amorphous HfO2 with 6.7 OH/nm², band of the antisymmetric Hf-O stretch of OH bonded to two Hf (one mode per cell) at the reacting site before the step O-H* + O-HfCl3* → (O)2HfCl2* + HCl (earlier: HfCl4 binds at O-H and loses Cl as HCl), in-plane cell area of 1.2 nm² by PBEsol (remark: such values missed their lab check in r2SCAN+rVV10; one small patch, and a learned potential made the glass) => band position (harmonic approximation) 513 cm⁻¹
quartz (SiO2) (space group P3_221, #154), complex formed by a sulfur dopant on an oxygen site and a zirconium dopant on a silicon site, charge +2, atom: O with 1 Si at 1.71 Å, 1 S at 1.78 Å and 1 Zr at 2.15 Å, 1.6 Å from the defect by r2SCAN ΔSCF (remark: such values missed their lab check) => ΔBE(O 1s) vs. defect-free bulk 2.98 eV, initial-state contribution to the O 1s core-level shift relative to the perfect crystal 4.03 eV, final-state contribution to the O 1s core-level shift relative to the perfect crystal -1.05 eV